Calculations on KMn2Bi2 (I4/mmm) with r²SCAN+rVV10 yield a magnetic moment per atom of 0.00 μB/atom.

Calculations on PdTe2 (P-3m1) with optB86b-vdW yield a magnetic moment per atom of 0.00 μB/atom.

With r2SCAN, we obtain for BaPd2Ge2 (I4/mmm) a magnetic moment per atom of 0.00 μB/atom.

Calculations on SrTeO3 (P21/c) with r²SCANh yield a magnetic moment per atom of 0.00 μB/atom.

With r2SCAN, we obtain for AgCuGa2O4 (P-6m2) a magnetic moment per atom of 0.00 μB/atom.

Calculations on RbCuCdTe2 (Pnma) with HSE06+D3 yield a magnetic moment per atom of 0.00 μB/atom.

With r2SCAN, we obtain for Co4Sn6Te3S3 (R3) a magnetic moment per atom of 0.00 μB/atom.

Calculations on Sr3SnS4 (Pmm2) with r²SCAN+rVV10 yield a magnetic moment per atom of 0.00 μB/atom.

With HSE06+D3, we obtain for Sb2SiTe4 (R-3m) a magnetic moment per atom of 0.00 μB/atom.

Calculations on V5O4S (P6_3/mmc) with r2SCAN yield a magnetic moment per atom of 0.00 μB/atom.

Calculations on dolomite-type MgSn(BO3)2 with r2SCAN yield a magnetic moment per atom of 0.00 μB/atom.

With r²SCAN+U, we obtain for LaGdCuTiO6 (P2_1/m) a magnetic moment per atom of 0.00 μB/atom.

Calculations on HgIn2Te4 (P212121) with r²SCAN+rVV10 yield a magnetic moment per atom of 0.00 μB/atom.

With r2SCAN, we obtain for Sc4Mo3 (R-3) a magnetic moment per atom of 0.00 μB/atom.

Calculations on LuSc2TcC4 (Immm) with r2SCAN yield a magnetic moment per atom of 0.00 μB/atom.

Calculations on Hg(IO3)2 (P21) with r²SCAN+rVV10 yield a magnetic moment per atom of 0.00 μB/atom.

Calculations on RaIn4Se7 (Pc) with r2SCAN yield a magnetic moment per atom of 0.00 μB/atom.

Calculations on Li5Ag(PO4)2 (Pm) with r2SCAN yield a magnetic moment per atom of 0.00 μB/atom.

With r²SCAN+D4, we obtain for Y5N3F4 (I4/mmm) a magnetic moment per atom of 0.00 μB/atom.

Calculations on Si2B3O6N (R32) with r2SCAN yield a magnetic moment per atom of 0.00 μB/atom.

Calculations on WMoS4 (P-3m1) with r²SCAN+rVV10 yield a magnetic moment per atom of 0.00 μB/atom.

With r2SCAN, we obtain for MnPo (P6_3/mmc) a magnetic moment per atom of 0.00 μB/atom.

Calculations on Sc4HO2 (P-42m) with r²SCAN+rVV10 (remark: the magnetic order is undecided) yield a magnetic moment per atom of 0.12 μB/atom.

With r²SCAN+rVV10, we obtain for In2AsP (I-42d) a magnetic moment per atom of 0.00 μB/atom.